First-principles data

compound; space group; system; method; remark; result
hydroxylated α-cristobalite SiO2(101) (single silanols, 4.9 OH/nm²); -; "band of the O-H stretch of weakly hydrogen-bonded OH bonded to Si (the lower in wavenumber of 2 such; one mode per cell) at the reacting site before the step Ge-O-H* + HfCl4 → Ge-O-HfCl3* + HCl (earlier: GeCl4 binds at O-H and loses Cl as HCl, then H2O replaces the grafted group's Cl with OH, releasing HCl (three times)), computational cell 1.6 nm² in area"; r²SCAN+rVV10; -; "average length of the stretching bonds 0.968 angstrom; interatomic force constant along the bond axis, from the Cartesian Hessian 47.0 eV/Å²; H···O H-bond distance 2.29 angstrom"
α-Al2O3(0001) slab with a fluorinated surface holding 10.2 F per nm²; -; ligand transfer F* + SiHCl(CH3)2 → Cl* + SiHF(CH3)2, which hands Cl to a top Al atom (originally bonded to 2 O and 2 F), periodic surface cell, 1.37 nm² in area; HSE06-D3(BJ)//r²SCAN+rVV10; "r2SCAN+rVV10 missed its lab check on barriers; a more strongly bound state lies off this path; the starting site has a lower form"; overall barrier height with desorption, max(E_j − E_i) for state j after state i 0.66 eV
reaction TiF2* + H* → TiF* + HF* on Si/Ti-terminated C54-TiSi2(131) (axes a < b < c); -; -; r²SCAN+rVV10//rev-vdW-DF2; the same calculation in rev-vdW-DF2 missed its lab check; activation barrier from reactants adsorbed at infinite separation 2.71 eV
isolated slab with 8 metal-atom layers built from bulk P21/c Hf0.5Zr0.5O2 in the (-101) orientation; -; alternating planes of hafnium and zirconium, uptake of 1 NH3 per 35 Å² cell on each face; r²SCAN+rVV10; not checked against measurements; "surface relaxation of the metal-layer spacing d_2,3 compared with the bulk crystal (first layer outermost, mean of both surfaces) -0.8 %; surface relaxation of the metal-layer spacing d_3,4 compared with the bulk crystal (first layer outermost, mean of both surfaces) 0.9 %"
a-InGaZnO (In:Ga:Zn = 1:3:6); -; "O atom (bonded to 4 Zn; 2.71 Å from the defect) at an O vacancy holding one H (charge +1; as H on metal; the missing O was bonded to 1 Ga and 3 Zn; nearest metals Zn at 1.8 Å, Zn at 1.8 Å, Zn at 2.7 Å, Zn at 2.9 Å and Ga at 2.9 Å)"; LAK on r²SCAN geometries; "such values missed their lab check; a learned potential made the glass; includes a lasting rearrangement of the glass; the sign means little, as η is near 1"; C_Q(¹⁷O) 2.50 MHz
interstitial Na near the interface of amorphous Al2O3 on amorphous InGa3Zn2O8; -; 1.5 Å into the amorphous InGa3Zn2O8 from interface 2, bonded to 5 O + 1 Zn at charge +1; TASK; "one site in one model; shallow levels aren't counted; includes a wider rearrangement of the stack; the defect moves or rebonds away from this site"; stable defect charge from VBM to CBM of amorphous InGa3Zn2O8 1 e
hafnium(IV) carbide; Fm-3m; Co diffusing by the vacancy mechanism, substitutional on the Hf site, paired with V_Hf; DFT (r2SCAN); "not checked against measurements; a lower path may be missing; activation energies built on it missed their lab check"; "migration barrier in all three dimensions 4.22 eV; E_saddle,max (solute hops) − E_min (solute–vacancy pair) 2.83 eV"
Nb adatom on Pt(100); -; -; DFT-PBEsol; "the same calculation in r2SCAN+rVV10 missed its lab check on metal adatoms; the adatom is metastable, as it's lower once it enters or rearranges the surface"; adatom adsorption energy E_ads (gas-phase atom as zero, negative if bound) -9.024 eV
bare Mo(110); -; "Si atom (in SiH2; bonded to 2 H, and to 4 Mo of the surface) of reacted SiH3Cl (split into SiH2 (on Mo), H (on Mo) and Cl (on Mo)), coverage 0.89 per nm²"; r²SCAN+rVV10; other products may be lower; "shortest Si-H bond distance 1.49 angstrom; longest Si–H bond length 1.70 angstrom; minimum adsorbate–substrate bond length d(Si–Mo) 2.46 angstrom; d_max(Si–Mo) to the surface 2.86 angstrom; vertical offset Δz from the highest non-H atom of the pre-adsorption surface 1.9 angstrom"
bare InP(110); -; recoil ejection of P from the surface, kick 25° from the outward normal at a random open azimuth to the P atom, which has 3 P-In bonds to the surface and lies 0.01 Å below the highest atom, 1.47 nm² cell at 0 K; PBEsol on r²SCAN geometries; not checked against measurements; unrelaxed binding energy of P (cost of removal as a neutral atom, all atoms fixed) 5.66 eV
Si(100)-(2×1), with one H on each dimer atom, then modified (added HF: 5.1 per nm²); -; recoil ejection of SiF3 from the surface, kick along the outward normal to the group SiF3 as a whole, which has 1 Si-Si bond to the surface and whose Si lies 1.48 Å below the highest atom, 1.18 nm² cell at 0 K; r²SCAN+rVV10 on r²SCAN geometries; the same calculation in r2SCAN missed its lab check on differences between elements' cohesive energies; unrelaxed binding energy of SiF3 (cost of removal as a neutral unit, all atoms fixed) 3.45 eV
monoclinic HfO2; P21/c; Ti on Hf's site next to Y on Hf's site, in its lowest form at each charge; DFT (r2SCAN); "the pair may not be bound; not checked against measurements"; "trap level E_t − E_v (1-/2-) 3.62 eV; linear pressure coefficient of ε(-1/-2) − E_VBM 24 meV/GPa; pressure dependence of the (-1/-2) level depth below E_C, d(E_C − E_T)/dP -19 meV/GPa"
*CH3CH2OH → *CH3CHOH + *H on C2H5*-precovered Ru(0001), 4.9 C2H5* nm⁻²; -; slab area 1.02 × 10⁻¹⁴ cm² per cell; rev-vdW-DF2; "the layer has a lower arrangement that the search missed; the barrier may be too high, as the path starts above the reactants' lowest state; the search may have missed a lower arrangement of the layer"; "breaking C-H bond distance at the TS 1.56 angstrom; absolute value of the transition-state imaginary frequency, frozen slab 928 cm^-1; net Bader charge on the adsorbate in the activated complex -0.14 e; zero-point energy contribution to the forward activation barrier -0.16 eV"
amorphous In-Ga-Zn oxide (In:Ga:Zn = 1:4:1); -; "O atom (bonded to 3 Ga; 3.25 Å from the defect) at interstitial H (charge -1; as a hydroxyl; nearest metals Ga at 2.4 Å, Ga at 2.5 Å, Ga at 2.6 Å, Ga at 3.0 Å and In at 3.1 Å)"; DFT (r2SCAN); "such values missed their lab check; a learned potential made the glass; metals trap two of the electrons, and in HSE06 such forms are almost never as stable as charge +1"; "C_Q(¹⁷O) 6.60 MHz; asymmetry parameter η of the electric field gradient tensor 0.23"
amorphous In-Ga-Zn oxide (In:Ga:Zn = 1:1:2); -; "O atom (bonded to 1 Ga and 2 Zn; 2.69 Å from the defect) at an O vacancy holding one H (charge -1; as H on metal; the missing O was bonded to 2 Ga and 1 Zn; nearest metals Ga at 1.5 Å, Ga at 1.7 Å, Zn at 2.1 Å, Zn at 3.2 Å and Zn at 3.4 Å)"; DFT (r2SCAN); "such values missed their lab check; a learned potential made the glass; metals trap two of the electrons, and in HSE06 such forms are almost never as stable as charge +1"; "C_Q(¹⁷O) 3.68 MHz; asymmetry parameter η of the electric field gradient tensor 0.80"
4H-carborundum; -; F on the C site neighboring N on the C site (FC–NC), 4H polytype, charge -1, C1 symmetry, atom: the defect's N, with 3 Si as neighbours; HSE06 at r²SCAN's lattice; -; highest local vibrational mode (LVM) frequency with only this atom allowed to move 829 cm^-1
gaseous Mo(CH2CHCHCH2)2(C2H5)I; -; -; ωB97X-D3(BJ); -; electric dipole moment 5.08 D
amorphous In-Ga-O with In:Ga = 1:5; -; O atom (bonded to 3 Ga at 1.88 to 1.95 Å) (the higher in coupling of 2 such), melt-quench model no. 8, without defects; HSE06 on r²SCAN geometries; "such values missed their lab check; a learned potential made the glass"; C_Q(¹⁷O) 5.92 MHz
RhCl2* → RhCl* + Cl* on Rh(100); -; -; harmonic transition-state theory on optB88-vdW//rev-vdW-DF2; the same calculation in rev-vdW-DF2 missed its lab check on barriers; "log₁₀ of the forward rate constant k_f (s⁻¹) at 200 °C 11.0; log₁₀ of the forward rate constant k_f (s⁻¹) at 300 °C 11.4; log₁₀ of the forward rate constant k_f (s⁻¹) at 400 °C 11.6; 300 °C reverse rate constant per site at unit coverages, log10(k/s⁻¹) 9.1"
gaseous CHI3; -; name: triiodomethane; G0W0@ωB97X-D3(BJ)//ωB97X-D3(BJ); not checked against measurements; "ionization energy of occupied level 8, counted from the highest, degenerate levels grouped 21.6 eV; ionization energy of occupied level 9, counted from the highest, degenerate levels grouped 24.9 eV"
a-InGaZnO (In:Ga:Zn = 3:2:1); -; "Ga atom (bonded to 4 O and 1 H; to 4 O without the defect; 1.73 Å from the defect) at an O vacancy holding one H (charge +1; as H on metal; the missing O was bonded to 1 In and 2 Ga; nearest metals Ga at 1.7 Å, Ga at 2.1 Å, In at 2.5 Å, Ga at 3.0 Å and Zn at 3.6 Å)"; HSE06 on r²SCAN geometries; "such values missed their lab check; a learned potential made the glass"; ⁷¹Ga quadrupolar coupling constant C_Q 17.9 MHz
CH3CCH* dissociation to CH2CCH* and H* on Mo/Si-terminated t-MoSi2(110); -; -; rev-vdW-DF2; this method missed its lab check; "activation barrier relative to the adsorbed reactant 0.93 eV; TS energy vs. gas-phase reactant -2.03 eV"
reaction HfCpN* + H* → HfN* + CpH* on Hf/N-terminated HfN(100); -; -; rev-vdW-DF2; "this method missed its lab check; the saddle is only one stage's, and another may be higher; DFT didn't follow the whole path"; activation barrier from reactants adsorbed at infinite separation 2.10 eV
reaction Al(N(CH3)2)Cl2* → AlCl2* + N(CH3)2* on Al/Cu-terminated η2-CuAl(001) (axes b < c < a); -; -; rev-vdW-DF2; this method puts whole depositions too far uphill; ΔE of reaction with adsorbates at infinite separation 0.62 eV